Q: What does HSE06 give for Ba2GeP4 in I-42d, no. 122?
A: The theoretical smallest direct gap is 1.81 eV.

Task: estimate the r2SCAN result for the (101) surface of ScMnPd2 in P4/mmm.
Answer: surface energy γ 1.56 J/m2

Q: What does r2SCAN give for the (11-23) surface of GaAl3As4 in R3m?
A: The surface energy γ is 0.99 J/m2.

Task: estimate the r²SCAN+rVV10 result for Cs2AgSbSe4 in Fddd.
Answer: net magnetic moment μ 0.00 Bohr magnetons per atom